DFT results

According to r2SCAN + spin-orbit coupling, n-type carriers in Ag2GeP2 (I-42d) (remark: The undoped crystal's own electrons and holes change the coefficient by 10 μV/K or more up to 10¹⁹ per cm³ at 300 K, up to 10¹⁹ at 600 K and up to 10²⁰ at 900 K, and the second set's often at heavier doping and lower temperature too. Those values hang on the overlap, and on giving electrons and holes the same relaxation time. r2SCAN can close a real gap. HSE06 gives these bands a gap of 0.19 eV) has a Seebeck coefficient at 900 K (doping 1e+18 per cm³) of -18 μV/K, a Seebeck coefficient at 900 K (doping 1e+19 per cm³) of -45 μV/K and a Seebeck coefficient at 900 K (doping 1e+20 per cm³) of -99 μV/K.

At the r2SCAN level, RbCO2N5 (Cc) shows a mean phonon frequency (Rb) of 71 cm-1, a mean phonon frequency (C) of 926 cm-1, a mean phonon frequency (O) of 472 cm-1 and a mean phonon frequency (N) of 732 cm-1.